DFT results

According to r2SCAN ΔSCF on r2SCAN+rVV10 geometries, a surface O atom (bonded to Si, and to Zr of the adsorbate; 0.4 Å below the adsorbate-free surface's top heavy atom) beside the adsorbed product of the step Zr-O-H* + HfCl4 → Zr-O-HfCl3* + HCl (earlier: ZrCl4 binds at O-H and loses Cl as HCl, then H2O replaces the grafted group's Cl with OH, releasing HCl (three times)) on hydroxylated α-cristobalite SiO2(101) (single silanols, 4.9 OH/nm²) (coverage 0.61 per nm²) (remark: its lab check passed, but had no case like this; the product may have lower forms) has an O 1s binding energy (referenced to the vacuum level of the adsorbate-free surface, calibrated to one measured line) of 537.29 eV, a ΔBE(O 1s) vs. the substrate peak of -0.69 eV, an O 1s XPS shift due to initial-state effects, measured from the substrate's own peak of 0.02 eV and a final-state (screening) contribution to the O 1s binding energy shift from the substrate line of -0.71 eV.